Calculated properties

* V3Ga2C (P4132): r2SCAN+rVV10+SOC ΔEf -0.50 eV atom⁻¹
* PtCoO2 (R-3m), Mg substituting for Co, 1 in 7: BEEF-vdW near-Fermi-level density of states (DOS, window half-width ≈ 0.4 eV) 0.387 states/eV per atom